Ba4Sb2SiSe11 in Cmc2_1 by r2SCAN+rVV10 => electron density-of-states effective mass 1.3 m_0, effective DOS N_c (T = 300 K) 3.6e+19 per cm³, energy separation to the next conduction band 0.00 eV, hole effective mass m_p* 1.0 m_0, valence-band density-of-states effective mass 1.4 m_0, N_v at 300 K 4.1e+19 per cm³
La6P3TeSe2 in C2/m by r2SCAN+rVV10 => λ_dip (reflectance) 410 nm, R at the reflectance dip 25 %
LaPt3Sn in P4mm by r2SCAN => interband ε_2 at 3 eV 14, interband ε_2 at 5 eV 7.7
ScNiPdGa in F-43m by r2SCAN => closest Ni–Ga contact distance 2.68 Å, closest Sc–Ni contact distance 2.68 Å, closest Sc–Pd contact distance 2.68 Å
CsLiPuCl5 in C2/c by HSE06 => computed VBM–CBM gap 3.4 eV
ZrTiAuIn in P4mm by r2SCAN => magnitude of the spin contribution to the titanium magnetic moment in the presence of SOC 0.75 μ_B, net μ_spin (SOC) 0.82 μB per formula unit
Cs4BeSb2 in R-3m by r2SCAN+rVV10 => CBM effective mass 0.38 m_0
NASICON-type LTP by r2SCAN => bandgap pressure coefficient α_P 25.6 meV/GPa, computed volume deformation potential of the band gap a_V -2.43 eV, computed dE_g^dir/d ln V -2.33 eV, bulk modulus (K) 95.1 GPa